First-principles data

GGA-PBE predicts that LiNiP2 [P21/c] has an a of 4.942 Å, a unit-cell edge length b of 4.928 Å, a lattice parameter c of 10.19 Å and a conventional unit cell angle β of 114.6 degrees.
GGA-PBE predicts that gallium indium nitride (GaIn3N4) [Pm] has a mean distance between the indium site and the 4 closest atoms of 2.175 Å.